Within DFT (r2SCAN), an O vacancy near the interface of Hf0.5Zr0.5O2/SiO2 on Si(001) (0.8 Å into the amorphous SiO2 from interface 3, the second interface of SiO2 with Hf0.5Zr0.5O2, at a site bonded to 1 Hf + 1 Si + 1 Zr) (remark: one site in one model; one charge is only metastable; the defect moves or rebonds away from this site; not converged with the cell's size; the same calculation in HSE06 missed its lab check) is found to have an ε(+2/0) − E_VBM, Si of -0.44 eV and an ε(+1/0) − E_VBM, Si of -1.04 eV. Within RPBE on rescaled r2SCAN geometries, a freestanding [010]-oriented nanowire, 0.58 nm in diameter, of RhSi (#62) (6 atoms/cell, cell formula Rh3Si3) (remark: this method missed its lab check on elements' work functions) is found to have a workfunction ϕ of 4.18 eV. Within PBEsol (partly with r2SCAN force constants) + T-matrix and Boltzmann transport, a vanadium-on-tin substitution in cassiterite (SnO2) (defect charge +1, conc. 1E20 cm-3, temp. 300 K, relaxation-time approx., w/o free-carrier scattering) (remark: the same calculation in r2SCAN missed its lab check on dopants that give free carriers; the defect's scattering is probably a little low; the change in the bonds probably reaches beyond the atoms calculated) is found to have a frequency below which phonons carry 50% of the heat of 2.7 THz and a MFP below which phonons contribute 50% of the lattice thermal conductivity of 56 nm. Within PBE0-D3(BJ), the gas-phase reaction HfBr2 → HfBr + Br (remark: not checked against measurements; spin-orbit coupling is treated only roughly) is found to have a BDE at 298 K of 454.3 kJ/mol and an entropy of reaction, ΔS_rxn (T = 298 K, P = 1 bar) of 121 J/(mol K). Within transition-state theory on HSE06-D3(BJ)//r2SCAN+rVV10, 1,3-dimethylimidazol-2-ylidene adsorbed on methylated amorphous SiO2 as a model for SiOCH, with 2.8 Si–CH3 nm⁻² and 1.4 OH nm⁻² (cell footprint 1.45 nm²) (remark: not checked against measurements; one patch of a glass that a learned potential made; the slab may have a lower form) is found to have a k_B T² d ln k_des/dT for molecular desorption at 250 °C of 1.18 eV, a log10 k_des (k_des in s⁻¹) for desorption of the intact molecule at 150 °C of 3.2, a log10 k_des (k_des in s⁻¹) for desorption of the intact molecule at 250 °C of 5.9, a log10 k_des (k_des in s⁻¹) for desorption of the intact molecule at 350 °C of 7.7 and a log10 k_des (k_des in s⁻¹) for desorption of the intact molecule at 450 °C of 9.0. Within rev-vdW-DF2, the band of the bend of OH bonded to two Hf (the lower in wavenumber of 2 such; one mode per cell) at the reacting site before the step O-H* + SiMe2(NMe2)2 → O-SiMe2(NMe2)* + HNMe2 on hydroxyl-terminated monoclinic HfO2(-111) with 2.3 terminal and 2.3 bridged OH per nm² (cell covering 1.3 square nanometres) (remark: such values missed their lab check in r2SCAN+rVV10) is found to have a harmonic frequency of 947 cm⁻¹. Within hybrid DFT (HSE06), In_{B} in Al7BN8 (#8) (alloy with an ordered atomic arrangement) (remark: the carriers may be the host's own; a charge may not be stable; the host's gap may be too narrow) is found to have an E(0/2-) - E_VBM of 4.70 eV and an E_CBM - E(0/2-) of 0.36 eV. Within PBE0-D3(BJ)//ωB97X-D3(BJ), the gas-phase dissociative ionization e⁻ + PdCp(NH2) → Pd(NH2)⁺ + Cp + 2 e⁻ (remark: not checked against measurements) is found to have a minimum energy thermochemically required for the reaction at 0 K of 9.95 eV. Si_{N} in h-BN (#194) was studied in DD-RSH-CAM (remark: this method missed its lab check on levels), where its emission FWHM at 300 K for electron capture in charge state 0 equals 0.62 eV. Within r2SCAN with HSE06 band edges, In_{Hf} in ordered Hf0.5Zr0.5O2 (#65) (under the most favourable growth conditions for the dopant, Δμ_In = -2.98 eV and Δμ_Hf = -9.21 eV relative to the elemental phases) (remark: the host itself is unstable; the chemical potentials are unsure; not checked against measurements) is found to have a formation energy in the +1 charge state with the Fermi level at the valence band maximum of 2.23 eV, a formation energy in the -1 charge state with the Fermi level at the valence band maximum of 2.48 eV and a formation energy with the Fermi level at midgap of -0.17 eV. the formation of [Ga(C6H4O2)2(H2O)]⁻ from [Ga(C6H4O2)(H2O)4]⁺ and C6H4O2²⁻ in aqueous solution with release of 3 H2O (ligand, in any protonation state: catecholate) was studied in ωB97M-V/C-PCM//B3LYP-D4 with no outer waters (remark: the same calculation in ωB97M-V/SMD missed its lab check), where its log₁₀ K_bind (25 °C) equals 46.3. the dissociation of adsorbed SiHCl into adsorbed SiCl and H on Ru(0001) was studied in RPBE//rev-vdW-DF2, where its activation energy (E_a) relative to the adsorbed reactant state equals 0.02 eV. Within optB88-vdW//rev-vdW-DF2, adsorbed Co(CO)4 on Co/Si-terminated CoSi2(110) (remark: the same calculation in rev-vdW-DF2 missed its lab check on binding energies; a pose with a barely broken bond is lower; some starts fell apart, so it may be short-lived) is found to have a ΔG_ads (harmonic approximation, 200 °C, 10 Pa) of -0.28 eV, a ΔG_ads (harmonic approximation, 300 °C, 10 Pa) of 0.03 eV and a ΔG_ads (harmonic approximation, 400 °C, 10 Pa) of 0.33 eV. Within scalar-relativistic LDA, a two-atom system of uncharged Co and Zn in free space (lowest electronic state found, classical scattering, repulsive part of the potential, vs. center-of-mass energy) (remark: not checked against measurements) is found to have a momentum-transfer cross section at 100 eV of 3.40 Å², a momentum-transfer cross section at 300 eV of 2.13 Å², a momentum-transfer cross section at 1000 eV of 1.12 Å² and a momentum-transfer cross section at 3000 eV of 0.580 Å². A Ga atom (neighbours O at 1.89, 1.89, 1.90, 1.93 and 1.95 Å; nearest metal Ga at 2.84 Å; 5.24 Å from the defect) at interstitial H (charge 0; as a hydroxyl; nearest metals Ga at 2.1 Å, Ga at 2.5 Å, Ga at 2.6 Å, Ga at 3.0 Å and Ga at 3.0 Å) in Ga2O3 in the amorphous phase was studied in HSE06 on r2SCAN geometries (remark: a learned potential made the glass; it may ionize in a larger cell; this form is never the stable one in HSE06), where its integrated s spin density within the atom's PAW sphere equals 0.004 electrons, its p contribution to the atom's net spin in its projector augmented-wave (PAW) sphere equals 0.001 electrons and its d-projected spin population within the atomic PAW sphere equals 0.000 electrons. Within PBE0-D3(BJ)//ωB97X-D3(BJ), the TaHCl⁺ + H + 2e⁻ channel in electron ionization of gaseous TaH2Cl (remark: not checked against measurements) is found to have a minimum energy thermochemically required for the reaction at 0 K of 10.60 eV. Within B2GP-PLYP-D3(BJ)//ωB97X-D3(BJ), the dipolar dissociation (DD) channel e⁻ + WCl(OH) → [OH]⁻ + [WCl]⁺ + e⁻ (gas phase) (remark: not checked against measurements; a ground state's spin is unsure) is found to have a minimum energy thermochemically required for the reaction at 0 K of 11.37 eV. Within r2SCAN+rVV10//rev-vdW-DF2, the reaction SiOC(CH3)(CHC(CH3)(O))* → acac* + Si* on Si-terminated IrSi(011) (axes b < a < c) (acac: acetylacetonate) (remark: the same calculation in rev-vdW-DF2 missed its lab check) is found to have an activation energy (E_a) relative to the adsorbed reactant state of 1.25 eV. GdScO3 perovskite ((001) film coherently strained by +1% in plane, P21/m, pseudocubic frame with a ≤ b, monodomain at 0 K and fixed strain) was studied in DFT (LDA) (remark: not checked against measurements), where its Tr(ε_static)/3 equals 24.7, its static relative permittivity along the film normal equals 22.0, its static ε_r (E ∥ a) equals 24.6, its static dielectric tensor component ε_bb equals 27.6 and its static permittivity parallel to the c axis equals 21.9. Within DFT (r2SCAN), Ru_{Ta} in TaC (#225) (chemical potentials bounded by the elemental phases or spontaneous vacancy formation, competing compounds not considered) (remark: not checked against measurements) is found to have an E_sol(Ru), Ta-rich, μ_Ru = E_bulk(Ru) of 2.30 eV and an E_sol(Ru), C-rich, μ_Ru = E_bulk(Ru) of 1.67 eV. The reaction MoCp2H2 → MoH(C5H5)2* + H* (MoCp2H2 = bis(cyclopentadienyl)dihydridomolybdenum) at a full inhibitor layer of (dimethylamino)trimethylsilane (bound by SiMe3(NMe2) → SiC5H14N* + ½ H2; 2.0 per nm²) on Mo(110) (clean surface) (1.54 nm² supercell, gas pressure 10 Pa) was studied in transition-state theory on rev-vdW-DF2//r2SCAN+rVV10 (remark: not checked against measurements; from a constrained structure, not a true saddle; the inhibitors move aside, over an unknown barrier; the top may be a constrained point on the way into the layer; with estimated vibrations), where its log k (base 10, k in s⁻¹) for the surface reaction from the adsorbed state at 250 °C equals 2.4. Within ωB97M-V//ωB97X-D3(BJ), the dissociative attachment process e + MoOFCl → O + MoFCl⁻ in the gas phase (remark: not checked against measurements) is found to have a minimum energy thermochemically required for the reaction at 0 K of 4.75 eV. Al migration by the vacancy mechanism in Zr (P63/mmc) (on Zr's site, paired with a vacancy of Zr) was studied in DFT (r2SCAN) (remark: not checked against measurements), where its barrier to migration parallel to the (001) plane equals 1.13 eV, its upper limit on the migration energy for diffusion in all three dimensions equals 1.26 eV, its E_saddle,max (solute hops) − E_min (solute–vacancy pair) equals 1.13 eV and its solute–vacancy binding energy (positive = attractive) equals -0.02 eV. Within DFT (r2SCAN), an O atom (neighbours Ga at 1.82 Å (which has 4 O), Zn at 1.95 Å (4 O), In at 2.08 Å (5 O); 3.28 Å from the defect) at an O vacancy (charge +1; the missing O was bonded to 2 In, 1 Ga and 1 Zn; nearest metals Ga at 2.1 Å, In at 2.1 Å, Zn at 2.6 Å, In at 2.6 Å and Zn at 3.5 Å) in a-InGaZnO4 at a low density of 4.75 g/cm³ (remark: a learned potential made the glass; this form is never the stable one in HSE06) is found to have an integrated s spin density within the atom's PAW sphere of 0.007 electrons and a p contribution to the atom's net spin in its projector augmented-wave (PAW) sphere of 0.036 electrons. The reaction SiH2Br2(g) → SiH2Br* + Br* (dissociative adsorption) at two bonded surface atoms (bare Si and bare Si) on H-terminated Si(110) (except at the reaction site) (calculated in a cell of 1.25 square nanometers) was studied in HSE06-D3(BJ)//r2SCAN+rVV10 with a ωB97M-V cluster correction (remark: r2SCAN+rVV10 missed its lab check on barriers), where its intrinsic activation energy (adsorbed state to transition state) equals 0.05 eV, its relative energy of the TS (separated reactants = 0) equals -0.57 eV, its ΔE‡_rev equals 2.11 eV and its overall reaction barrier, taken as the largest uphill energy difference from any earlier to any later state equals 0.05 eV. Within rev-vdW-DF2, the reaction Ru(C6H6)(chd)* → Ru(cyclo[CCHCHCHCHCH])(chd)* + H* on Ru/Si-terminated CsCl-type RuSi(110) (chd: 1,3-cyclohexadiene) (remark: this method missed its lab check; the barrier may be too low, as DFT didn't follow the whole path) is found to have an activation energy (E_a) relative to the adsorbed reactant state of 0.48 eV and a TS energy vs. gas-phase reactant of -0.36 eV. fcc ScH2 was studied in PBEsol + Boltzmann transport with electron-phonon scattering (remark: the same calculation in r2SCAN missed its lab check), where its intrinsic (phonon-limited) resistivity ρ at 295 K equals 10.9 μΩ·cm and its electron mean free path at 295 K, ρλ/ρ_ph equals 11.4 nm. the product complex of the gas-phase protolysis Al(N(CH3)2)3 + HCOOH → Al(N(CH3)2)2(HCOO) + HN(CH3)2 (S = 0) was studied in PBE0-D3(BJ)//ωB97X-D3(BJ) (remark: not checked against measurements), where its ΔH_298 with respect to the isolated reactants equals -207.1 kJ/mol. Within r2SCAN+rVV10, a free-standing (010) film of 6 cation layers cut from monoclinic (P21/c) ZrO2 (with 4 H2O taken up on each face per 27 Å² cell) (remark: this method missed its lab check) is found to have a surface energy σ (mean of both faces, relative to the crystal and free H2O at 0 K) of -1.08 J m⁻² and an integral adsorption energy per H2O, starting from the uncovered film (negative for exothermic uptake) of -1.122 eV. Within r2SCAN+rVV10, N2O adsorbed on H-terminated 4H-SiC(0001), with one H on each top Si atom (molecularly adsorbed at 1.02 per nm²) (remark: at best metastable, as a reacted form is lower in r2SCAN+rVV10) is found to have an adsorption-induced deformation energy of the surface of 0.00 eV, an E_def(adsorbate) of 0.00 eV, an interaction energy of the deformed adsorbate and surface of -0.13 eV, a non-local dispersion part of the adsorption energy of -0.10 eV, a change in zero-point vibrational energy on adsorption of 0.01 eV and a maximum adsorbate vibrational wavenumber (harmonic approximation) of 2337 cm⁻¹. Within r2SCAN+rVV10, polar orthorhombic ZrO2 (space group 29) with cation-site In at 6.25% and compensating O vacancies on 1.56% of the O sublattice (at zero stress, single quasirandom Zr30In2O63 supercell without domain walls, tensor axes: 1 long axis, 3 along P (P = 0 in fluorite)) is found to have a clamped-ion term e33^(0) of 0.61 C m⁻², an internal-strain contribution to the piezoelectric constant e33 of -1.97 C m⁻² and a clamped-ion elastic stiffness C33 of 422 GPa. Within a collision-limit estimate on ωB97M-V//PBE0-D3(BJ), the gas-phase reaction Si(hmds)(OMe)3 → Si(OMe)3 + hmds (hmds: bis(trimethylsilyl)amido) (remark: not checked against measurements) is found to have a log10 k_∞ (s⁻¹), upper bound, 200 °C of -35.2, a log10 k_∞ (s⁻¹), upper bound, 300 °C of -25.2 and a log10 k_∞ (s⁻¹), upper bound, 400 °C of -18.2.